Computed values

| formula | symmetry | case | method | remark | result |
|---|---|---|---|---|---|
| Mg2Hg2SSe3 | #160 | +0.75% uniaxial strain along [1-100] | r²SCAN | - | strain energy 0.204 meV per atom; axial stress under uniaxial loading (tensile positive) 0.335 GPa |
| tetragonal BaWO4 | - | -2.4% uniaxial strain along [001] | r²SCAN | - | strain energy 2.083 meV per atom; axial stress under uniaxial loading (tensile positive) -1.468 GPa |
| chalcopyrite ZnGeAs2 | I-42d | +3% biaxial strain in the (100) plane, other dimensions held | GGA-PBEsol | - | strain energy 16.41 meV per atom; ⟨σ_∥⟩ (tension positive) 4.008 GPa |
| CoMn | #156 | +2.4% biaxial strain in the (10-10) plane, other dimensions held | CHGNet 0.3.0 (machine-learned potential) | - | strain energy 10.45 meV per atom; ⟨σ_∥⟩ (tension positive) 5.910 GPa |
| MnFe3PtNi3 | #8 | +2.4% shear strain between [010] and [001] | MACE-MPA-0 (machine-learned potential) | not the ground state | strain energy 2.039 meV per atom; shear stress 2.236 GPa |
| Cu3AsS3Se | #8 | -1.5% biaxial strain in the (010) plane | MACE-MPA-0 (machine-learned potential) | - | strain energy 2.772 meV per atom; ⟨σ_∥⟩ (tension positive) -1.531 GPa |
| WV3O8 | P2/m | +1.2% shear strain between [010] and [001] | PET-OMat-S (machine-learned potential) | doubtful: it relaxed to a cell whose proportions differ from the given one's by over 8% | strain energy 0.479 meV per atom; shear stress 1.200 GPa |
| antiperovskite Ba3SnO | - | +2.4% biaxial strain in the (110) plane | r²SCAN | - | strain energy 9.376 meV per atom; ⟨σ_∥⟩ (tension positive) 1.899 GPa |
| HgO | #154 | +0.75% biaxial strain in the (10-10) plane | r²SCAN+D3(BJ) | - | strain energy 0.265 meV per atom; ⟨σ_∥⟩ (tension positive) 0.508 GPa |
| BeZn3Se4 | #215 | -3% uniaxial strain along [001] | PET-MAD-S 1.6 (machine-learned potential) | - | strain energy 3.412 meV per atom; axial stress under uniaxial loading (tensile positive) -1.704 GPa |
| URh2Si2 | I4/mmm | +2.4% biaxial strain in the (110) plane | SevenNet-l3i5 (machine-learned potential) | - | strain energy 16.30 meV per atom; ⟨σ_∥⟩ (tension positive) 6.387 GPa |
| NaGaCr2O8 | #12 | +2.4% biaxial strain in the (100) plane | GGA-PBEsol | - | strain energy 4.375 meV per atom; ⟨σ_∥⟩ (tension positive) 2.354 GPa |
| In5GaAl2Sb8 | #8 | +2% biaxial strain in the (001) plane | GGA-PBEsol | doubtful | strain energy 4.254 meV per atom |
| B2 RuAl | #221 | -1.6% biaxial strain in the (110) plane | MACE-MPA-0 (machine-learned potential) | - | strain energy 9.211 meV per atom; ⟨σ_∥⟩ (tension positive) -7.036 GPa |
| Be2Cd3SSe4 | #119 | +3% biaxial strain in the (001) plane, other dimensions held | PET-OMat-S+D3(BJ) (machine-learned potential) | - | strain energy 15.06 meV per atom; ⟨σ_∥⟩ (tension positive) 3.351 GPa |
| Cd2InSbO6 | #146 | +2.25% uniaxial strain along [0001] | r²SCAN | - | strain energy 2.604 meV per atom; axial stress under uniaxial loading (tensile positive) 3.198 GPa |
| Nb | - | +5.4% shear strain between [110] and [001] | MS1 | doubtful: the k-mesh, or the interpolation on it, may be too coarse | strain energy 2.694 meV per atom; shear stress 0.808 GPa |
| InAl4As4Sb | #119 | +2.4% biaxial strain in the (001) plane, other dimensions held | GFN1-xTB (tight binding) | - | strain energy 11.17 meV per atom; ⟨σ_∥⟩ (tension positive) 3.027 GPa |
| SrMgAg2In2 | #164 | -0.5% biaxial strain in the (0001) plane | HSE12s | doubtful | strain energy 0.501 meV per atom |
| TlSe-type InTe | - | -0.8% biaxial strain in the (100) plane | PET-OMat-S (machine-learned potential) | - | strain energy 0.463 meV per atom; ⟨σ_∥⟩ (tension positive) -0.292 GPa |
| ordered Sn0.4Ge0.6Se | #71 | +1.5% biaxial strain in the (001) plane | PET-MAD-S 1.6 (machine-learned potential) | - | strain energy 3.277 meV per atom; ⟨σ_∥⟩ (tension positive) 1.450 GPa |
| Mn2Mo3Pt2Ni3 | P4/mmm | +1% biaxial strain in the (110) plane | MACE-MPA-0 (machine-learned potential) | - | strain energy 2.197 meV per atom; ⟨σ_∥⟩ (tension positive) 2.485 GPa |
| Cd2AuZn3 | #166 | -1% biaxial strain in the (0001) plane | r²SCAN | doubtful | strain energy 1.684 meV per atom |
| SC16 GaAs | - | -4.5% uniaxial strain along [111] | CAM-B3LYP | - | strain energy 20.81 meV per atom; axial stress under uniaxial loading (tensile positive) -6.952 GPa |